InPdCa$_{4}$ (C2/c, No. 15) | PET-MAD-S 1.6 (machine-learned potential) | volume 30.4 Å³ per atom
Cu$_{6}$Ag$_{2}$RhNi$_{3}$ (I4mm, No. 107) | DFT (r2SCAN) | volume 12.4 Å³ per atom